Computed values

Crystal; Space group; System; Method; Remark; Result
ordered BiSbSe0.5Te0.5S2; -; ultrathin sheet; DFT (PBE); doubtful; ionisation energy 5.47 eV
Si2Sb3AsO14; P3, No. 143; -; HSEsol; doubtful: it includes the strain energy of another functional's geometry; ΔH_mix relative to SiSb2O7 (P63/m) and SiAs2O7 (P63/m) 9.574 meV atom⁻¹
Ta2O5; Cmmm, No. 65; point defect N_O (site 1 of 3), 10% N; DFT (PBEsol); -; "net μ_spin per cell 1 μB; largest local spin magnetic moment μ_spin 0.510 μB"
ordered W0.25Mo0.75; R-3m, No. 166; -; DFT (r2SCAN); -; density of electronic states g(E) within roughly 0.4 eV on either side of the Fermi level 0.550 states/eV per atom